DFT-r2SCAN gives an O atom (bonded to 1 In, 1 Ga and 1 Zn; 2.04 Å from the defect) at interstitial H (charge +1; as a hydroxyl; nearest metals Zn at 2.3 Å, Ga at 2.4 Å, In at 2.6 Å, Ga at 3.0 Å and In at 3.0 Å) in In-Ga-Zn oxide (amorphous, 3:2:1 metal atomic ratio) (remark: such values missed their lab check; a learned potential made the glass) an electric quadrupole coupling constant C_Q of the O-17 nucleus of -4.25 MHz and an asymmetry parameter η of the electric field gradient tensor of 0.87.